According to r²SCANh, TiSi₄C₅ (I-4, No. 82) ((001) plane strained biaxially by +2.4%) has a calculated smallest valence-to-conduction band gap at the same k-point of 2.961 eV.

At the GFN1-xTB (tight binding) level, SnSi₉ (Imm2, No. 44) (same cell size and shape as GeSi₉) shows a calculated smallest valence-to-conduction band gap at the same k-point of 0.363 eV.

At the M08-SO level, Cs₂AgAlCl₆ (Fm-3m, No. 225) shows a calculated smallest valence-to-conduction band gap at the same k-point of 6.702 eV.

At the HSE06 level, BaWSe4 (I41/amd) (+2% biaxial strain in the (001) plane, other dimensions held) shows a calculated smallest valence-to-conduction band gap at the same k-point of 1.803 eV.

At the revM11 level, pyrite-type plumbic oxide shows a calculated smallest valence-to-conduction band gap at the same k-point of 4.093 eV.

At the HSE06 level, MgZnSe₂ (R-3m, No. 166) shows a calculated smallest valence-to-conduction band gap at the same k-point of 1.576 eV, a G_VRH of 33.10 GPa, an E_VRH of 86.12 GPa, an elastic constant C11 of 125.2 GPa, an elastic constant C12 of 51.17 GPa and an elastic constant C13 of 40.23 GPa.

At the SCAN+rVV10 level, PbMg₅Se₆ (C2/m, No. 12) shows a calculated smallest valence-to-conduction band gap at the same k-point of 2.867 eV.

At the DD-RSH-CAM level, Sc₂SiGeS₆ (R3, No. 146) (same cell size and shape as Sc₂SiGeSe₆) shows a calculated smallest valence-to-conduction band gap at the same k-point of 2.752 eV.

At the BLYP level, Na3GaP2O8 (C2/m) shows a calculated smallest valence-to-conduction band gap at the same k-point of 4.609 eV.

According to HSE06, AgInTe₂ (silver indium ditelluride) (I-42m, No. 121) ((110) plane strained biaxially by +1%) has a calculated smallest valence-to-conduction band gap at the same k-point of 1.690 eV. Experimentally, unstrained AgInTe2 (I-42d) has a smallest direct gap of 1.12 eV (300 K, absorption).

At the TPSSh level, GeSi₂ (I4₁/amd, No. 141) shows a calculated smallest valence-to-conduction band gap at the same k-point of 1.020 eV.

According to r²SCAN+rVV10, Cd₂Zn₃S₂Se₃ (Imm2, No. 44) (uniaxially strained by -0.75% along [010]) has a calculated smallest valence-to-conduction band gap at the same k-point of 1.452 eV.